First-principles data

crystal & space group & functional & E_form [eV/atom] \\
\hline
AsNi9Ru2 & P4/mmm, no. 123 & GGA-PBEsol & 0.04 \\
KSbTe2 & R3m, no. 160 & PET-OMat-S (machine-learned potential) & -0.52 \\